AlZn3 (P4/mmm, no. 123) by r²SCAN => Zn-3d N(EF) per eV per Zn atom 0.010, Al-3p N(EF) per eV per Al atom 0.25
AlFe2Hf2 (Immm, no. 71) by r²SCAN => Hf-5d N(EF) per eV per Hf atom 0.54, Fe-3d N(EF) per eV per Fe atom 0.47, Al-3p N(EF) per eV per Al atom 0.31
AgZn4In (F-43m) by r²SCAN => Ag-4d N(EF) per eV per Ag atom 0.038, Zn-3d N(EF) per eV per Zn atom 0.007, In-5s N(EF) per eV per In atom 0.15, In-5p N(EF) per eV per In atom 0.24
ZnAu2Pd6 (C2/m, no. 12) by r²SCAN => Pd-4d N(EF) per eV per Pd atom 0.95, Au-5d N(EF) per eV per Au atom 0.17, Zn-3d N(EF) per eV per Zn atom 0.007
AlAg2La (P63/mmc, no. 194) by r²SCAN => La-5d N(EF) per eV per La atom 1.89, La-4f N(EF) per eV per La atom 0.14, Ag-4d N(EF) per eV per Ag atom 0.098, Al-3p N(EF) per eV per Al atom 1.19
AlCu5Pt6 (Cmmm, no. 65) by r²SCAN => Pt-5d N(EF) per eV per Pt atom 0.40, Cu-3d N(EF) per eV per Cu atom 0.23, Al-3p N(EF) per eV per Al atom 0.19
Hf2Ga3 (Fdd2) by r²SCAN => Hf-5d N(EF) per eV per Hf atom 0.77, Ga-4s N(EF) per eV per Ga atom 0.013, Ga-4p N(EF) per eV per Ga atom 0.15
SrRh6Sb3As (P-6m2) by r²SCAN => Sr-4d N(EF) per eV per Sr atom 0.24, Rh-4d N(EF) per eV per Rh atom 0.71, Sb-5s N(EF) per eV per Sb atom 0.035, Sb-5p N(EF) per eV per Sb atom 0.32, As-4s N(EF) per eV per As atom 0.012, As-4p N(EF) per eV per As atom 0.31